{"formula": "ZnIn2SnP4", "sg": "I-42m", "case": "Al on Sn's site, in the growth that favours it most", "xc": "r²SCAN with HSE06 band edges", "ΔEf(q = 0) with the Fermi energy at the VBM [eV]": 0.88, "ΔEf(q = -1) with the Fermi energy at the VBM [eV]": 0.91}
{"formula": "monoclinic BaZn2(001)", "sg": "C2/c", "case": "terminated by Zn over Ba", "xc": "r²SCAN", "E_surf [J/m^2]": 0.64}